Calculated properties

We ran BEEF-vdW on rev-vdW-DF2 geometries on an ordered monolayer of the carboxylic acid C12H24O2 (R-COOH → RCOO* + H*, R = undecyl, H* on a surface anion) on bare monoclinic HfO2(-111) (remark: not checked against measurements; a small difference, which magnifies errors) and found that its reaction energy per additional molecule as coverage goes from 2.29 to 4.58 nm⁻² (negative if favourable) is -1.5 eV.
When a parallel bilayer of InSe midway between AbbA BccB and AbbA CaaC stacking (at +1% biaxial strain, sites lettered from the bottom, anions in capitals) is calculated with r2SCAN+rVV10 (remark: not checked against measurements), the relative energy with respect to AbbA BccB stacking is 20.26 meV per unit cell and the interlayer distance between facing atomic planes is 3.249 angstrom.
We ran DFT (LDA) on 4-layer WS2 with AbA BcB CaC AbA stacking (sites labeled bottom to top, uppercase for anions, carriers induced equally by top and bottom gates, Fermi-Dirac occupations at 300 K, frozen geometry, potential in the vacuum above minus that below, each extrapolated to midway between the highest and lowest atoms) (remark: the same calculation in r2SCAN+rVV10 missed its lab check) and found that its potential step at an electron density of 3×10¹³ cm⁻² is -63.5 mV.
We ran r2SCAN+rVV10 on the reaction Mg(OH)* + Cl* → Mg vacancy + MgCl(OH)(g) at a top Mg atom (originally bonded to 5 Cl) on (10-14) surface of MgCl2 (simulation cell with a 1.56 nm² cross-section parallel to the surface) (remark: not checked against measurements) and found that its E_des(etch product) is 4.24 eV.
We ran ωB97M-V//r2SCAN+rVV10 on SiH2(NEt2)2 adsorbed on amorphous InGaZnO4 with 6.9 OH per nm² (coverage 0.43 per nm², intact) (remark: not checked against measurements; one small patch, and a learned potential made the glass; the surface is metastable, as it has a lower form; at best metastable, as a reacted form is lower in r2SCAN+rVV10; a bond of the surface opens) and found that its adsorption energy (negative if bound) is -1.74 eV.
When one Ar atom in low-density amorphous SiO2 network (at the minimum-energy site of one simulation cell, centre 3.45 Å from the closest atom of the guest-free glass, closest contact Ar···O = 3.46 Å) is calculated with rev-vdW-DF2 on r2SCAN+rVV10 geometries (remark: not checked against measurements; the glass is a bond-switching model), the E_sol (vs. free gas, < 0 if bound) is -0.24 eV.
When the Si–vacancy pair moving on the B sublattice in zinc-blende BN (path: the lowest for long-range travel, charge -2) is calculated with DFT-PBEsol (remark: not checked against measurements), the barrier height for migration is 3.60 eV, the migration volume (positive if pressure raises the barrier) is 0.7 Å³, the rate of change of the diffusion barrier with equibiaxial tensile strain in the (001) plane, lowest value over orientations is -122 meV/%, the highest slope of migration energy vs. tensile biaxial strain in the (001) plane among hop orientations is 145 meV/%, the lower limit over orientations of the slope of hopping barrier versus tensile strain, uniaxial loading along [110] is -62 meV/% and the highest change in migration barrier per unit tensile strain over all orientations, uniaxial stress along [110] is 77 meV/%.
We ran r2SCAN+rVV10 on wurtzite Al0.75Sc0.25N with As on 4.17% of the anion sites (stress-free, one quasi-random Al36Sc12N46As2 cell) and found that its effective coordination number of arsenic is 4.3 and its average length of bonds to As is 2.402 angstrom.
When a Ga atom (bonded to 4 O; 2.87 Å from the defect) at an O vacancy holding one H (charge +1; as H on metal; the missing O was bonded to 1 In, 2 Ga and 1 Zn; nearest metals Zn at 1.9 Å, In at 2.0 Å, Ga at 2.4 Å, Ga at 2.9 Å and Ga at 3.2 Å) in amorphous oxide with a metal composition of In:Ga:Zn = 1:2:1 is calculated with HSE06 on r2SCAN geometries (remark: such values missed their lab check; a learned potential made the glass; includes a lasting rearrangement of the glass), the ⁷¹Ga NMR quadrupolar coupling parameter C_Q is 18.6 MHz.
We ran PBEsol ΔSCF on r2SCAN+rVV10 geometries on a surface Ti atom (bonded to H and 8 Si; level with the adsorbate-free surface's top heavy atom) beside reacted SiHMe3 (split into C3H9Si (on Si and Ti) and H (on Si and Ti)) on clean C54 TiSi2(001) surface (surface coverage 0.64 nm⁻²) (remark: its lab check passed, but had no case like this; the thin slab distorts; the surface is metastable, as it has a lower form; its calibration, in a metal, may not carry over; other products may be lower) and found that its Ti 2p3/2 core-level binding energy relative to EF (calibrated against one experimental peak) is 453.81 eV.
We ran PBE0-D3(BJ)//ωB97X-D3(BJ) on the gas-phase abstraction Ru(CH2CHCHCH2)(PhEt) + CH3 → Ru(cyclo[C(CH2CH2)CHCHCHCHCH])(CH2CHCHCH2) + CH4 (PhEt: ethylbenzene) (remark: the same calculation in ωB97M-V missed its lab check on activation energies) and found that its enthalpy of activation at 298 K (doublet pathway, from separated reactants) is 41.3 kJ mol⁻¹.
We ran r2SCAN+rVV10 on a free-standing (111) film of 3 cation layers cut from monoclinic (P21/c) ZrO2 (with 4 × (O replaced by 2 F) on each face per 49 Å² cell) (remark: not checked against measurements) and found that its mean bond length of surface oxygen with 3 cation neighbours is 2.10 angstrom, its avg. Bader charge of surface O (CN = 3) is -1.29 e, its mean bond length of surface oxygen with 4 cation neighbours is 2.23 angstrom and its avg. Bader charge of surface O (CN = 4) is -1.35 e.
When the reaction Al-N + H2O → Al-OH + H-N of one molecule with one Al-N bond in amorphous-phase Al3O3N (minimum over the sampled bonds of this type) is calculated with r2SCAN on r2SCAN+rVV10 geometries (remark: the same calculation in r2SCAN+rVV10 missed its lab check on reaction energies; a learned potential made the glass; the search is unsure in glasses with a metal; the attacked bond doesn't fully break), the energy of the product minus that of the free molecule plus the empty glass is -1.02 eV.
When zb-GaN:Sb with Sb on 8.33% of cation sites (unstressed, disorder represented by a single Ga44Sb4N48 quasirandom cell) is calculated with DFT-PBEsol (remark: not checked against measurements), the unit-cell parameter a is 4.553 angstrom.
When the gas-phase electron-impact dissociative ionization RuF(CO)3 + e⁻ → CO⁺ + RuF(CO)2 + 2e⁻ is calculated with PBE0-D3(BJ)//ωB97X-D3(BJ) (remark: not checked against measurements), the thermochemical threshold Eth(0 K) is 15.12 eV.
When HfO2 in the polar orthorhombic Pca2₁ phase with Al on 12.5% of the cation sublattice, layered by filling adjacent cation planes ⊥ b in turn, and charge-compensating vacancies on 3.12% of O sites (fully relaxed Hf28Al4O62 supercell) is calculated with DFT-HSE06 (remark: not checked against measurements), the unit-cell parameter a is 5.229 angstrom, the cell parameter b is 4.974 angstrom and the c-axis length is 5.056 angstrom.
We ran r2SCAN+rVV10//rev-vdW-DF2 on atomic Ir adsorbed on Al/Ir-terminated IrAl(110) (remark: the same calculation in rev-vdW-DF2 missed its lab check) and found that its formation energy relative to the Ir bulk phase is 1.82 eV.
When a short-circuited IrO2(100)/Hf0.5Zr0.5O2(001)/IrO2(100) capacitor with a polar Pca2_1 film and O-terminated electrodes (8 cation planes thick, ordered alloy, rutile IrO2 strained to fit the film, abrupt single-domain model, polarization counted from cubic fluorite, planes counted from the interface that the polarization points away from) is calculated with r2SCAN+rVV10 (remark: not checked against measurements; the film became distorted at an interface), the local cation–anion polar displacement normal to the interface at cation plane 2 is 0.09 angstrom, the local cation–anion polar displacement normal to the interface at cation plane 3 is 0.18 angstrom, the local cation–anion polar displacement normal to the interface at cation plane 4 is 0.18 angstrom, the local cation–anion polar displacement normal to the interface at cation plane 5 is 0.18 angstrom, the local cation–anion polar displacement normal to the interface at cation plane 6 is 0.18 angstrom and the local cation–anion polar displacement normal to the interface at cation plane 7 is 0.17 angstrom.
When an O interstitial defect complexed with a C substitutional on Si in beta-Si3N4 (charge -1, spin 1/2, about C1 symmetry, nucleus: Si with 4 N at 1.71 to 1.75 Å, 1.71 Å from the atom with the most spin) is calculated with DFT-HSE06 (remark: this charge is never the stable one; the isotropic part lacks core polarization), the isotropic HFCC of ²⁹Si is 33.0 MHz and the ²⁹Si anisotropic HFCC A_aniso (A∥ = A_iso + 2A_aniso) is -0.79 MHz.
When the aqueous half-reaction [Pt(OH)3(H2O)3]⁺ + 2 H⁺ + 2 e⁻ ⇌ [Pt(OH)(H2O)3]⁺ + 2 H2O is calculated with r2SCAN-D4/SMD//B3LYP-D4 with no outer waters (remark: the same calculation in ωB97M-V/SMD missed its lab check; the method's mean absolute error on like measurements is 0.26 V), the standard reduction potential vs. SHE is 0.75 V.
We ran DFT-HSE06 on interstitial H at the interfaces of Si3N4 on both polar surfaces of Al0.25Ga0.75N (1.2 Å into the Al0.25Ga0.75N from interface 1, the metal face, (0001), of Al0.25Ga0.75N against Si3N4, bonded to 1 N at charge +1, bonded to 2 Al + 1 Ga at charge -1, Fermi level at the VBM of Al0.25Ga0.75N, against H2 molecules) (remark: one site in one model; not checked against measurements) and found that its ΔEf, charge state +1 is -1.02 eV.
We ran r2SCAN on r2SCAN+rVV10 geometries on an O atom (bonded to C and Ti, and to Si of the surface; one of 2 alike) of intact adsorbed Ti(OMe)4 on bare Si(100), with buckled dimers (p(2×2)) (coverage 0.85 per nm²) and found that its initial-state Bader charge of O (no core hole) is -1.37 e, its final-state Bader charge of O, including the core-hole charge is -0.83 e and its adsorbate's uptake of Bader electrons in response to core ionisation (overstates the charge transfer) is 0.23.
We ran DFT-r2SCAN on O-vacancy defect near the interface of an amorphous HfO2 film on amorphous In3GaZn2O8 (0.8 angstroms inside the HfO2 (amorphous) from interface 1) (remark: one site in one model; shallow levels aren't counted; the defect moves or rebonds away from this site; a lower structure may be missing) and found that its equilibrium charge state over the entire bandgap of amorphous In3GaZn2O8 is 2 e.
We ran DFT-r2SCAN on a Cu interstitial defect in cubic Sc2O3 (remark: the guest may have taken a host atom's site) and found that its QTAIM charge of the Cu atom with the defect in the -1 charge state is -0.33 e.
We ran ωB97M-V/SMD//B3LYP-D4 with no outer waters on Ga(C4H5NO4)(H2O)3⁺ (aq) (octahedral, singlet, ligand bound by 1 amine N and 2 carboxyl O; ligand, in any protonation state: L-aspartate) and found that its IAO charge on Ga is 1.33 e, its intrinsic atomic orbital charge on the L-aspartate ligand is -1.05 e, its average IAO charge per water ligand is 0.24 e and its most positive H atomic charge (IAO) is 0.451 e.
We ran TASK on α-YC2 (remark: not checked against measurements) and found that its ρ₀λ product along a (constant mean free path approximation) is 13.7 ×10⁻¹⁶ Ω m², its ρ₀λ product along c (constant mean free path approximation) is 8.00 ×10⁻¹⁶ Ω m² and its ρλ averaged over directions at constant λ is 11.1 ×10⁻¹⁶ Ω m².
When an In atom (with a share of the trapped electrons; neighbours O at 2.16, 2.23, 2.27, 2.31 and 2.44 Å; nearest metal Zn at 2.71 Å; 1.89 Å from the defect) at an O vacancy (charge 0; the missing O was bonded to 2 In and 1 Zn; nearest metals Zn at 1.7 Å, In at 1.9 Å, In at 2.1 Å, In at 3.3 Å and Zn at 3.5 Å) in amorphous In-Ga-Zn oxide (In:Ga:Zn = 2:1:3) is calculated with LAK ΔSCF on r2SCAN geometries (remark: not checked against measurements; a learned potential made the glass; it may ionize in a larger cell), the ΔBE(In 3d) relative to the In mean in the defect-free film is -0.40 eV.
We ran PBEsol ΔSCF on HSE06 geometries on an O atom (bonded to 2 Si at 1.62 to 1.66 Å with an angle of 132°; 3.5 Å from the defect's centre; 1.2 Å into the amorphous SiO2 from the interface) at a Si dangling bond (backed by three Si, a model of the Pb1 centre) (charge -1; 0.5 Å into the Si from the interface) in a stack of SiO2-covered Si(001) (model #4) (remark: atoms' shifts narrowly missed their lab check; one small model of the interface) and found that its core-level shift (CLS) of O 1s from its mean binding energy inside the pristine (defect-free) amorphous SiO2 is -1.25 eV, its initial-state term of the O 1s XPS chemical shift, measured from the mean peak position within the amorphous SiO2 layer of the model without the defect is -0.48 eV and its O 1s binding energy shift arising from final-state effects, relative to the average line inside the amorphous SiO2 in the absence of the defect is -0.77 eV.
When Zr diffusion via vacancies in CuAl2 in I4/mcm (occupying the Al lattice site, associated with a missing Al atom) is calculated with optB86b-vdW on r2SCAN geometries (remark: not checked against measurements), the Eb(solute–vacancy), with Eb > 0 for attraction is 1.18 eV.
We ran r2SCAN with HSE06 band edges on a Mo interstitial defect in wurtzite AlN (remark: a lower state may be missing; an unsure finite-size correction; such peaks were too low in GaN) and found that its PL band maximum ħω_max for radiative capture of a VBM hole in charge state +1 is 1.83 eV.
When gaseous Ge2H6 (name: digermane) is calculated with ωB97M-V//ωB97X-D3(BJ) (remark: not checked against measurements; the ion is at best metastable), the adiabatic electron affinity is -0.26 eV and the vertical detachment energy (VDE) of the anion is 1.15 eV.
When an N atom (in C6H19N3Si; bonded to 2 C and Si) of reacted SiH(NMe2)3 (rearranged) on Ir(111), with a quarter layer of O in fcc hollows (2×2) (coverage 0.98 per nm²) is calculated with r2SCAN ΔSCF on r2SCAN+rVV10 geometries (remark: not checked against measurements; other products may be lower), the initial-state part of the N 1s shift (relative to N bonded to 2 C and Si in gaseous SiH(NMe2)3, after adding the adsorbate-free surface's work function) is 2.62 eV.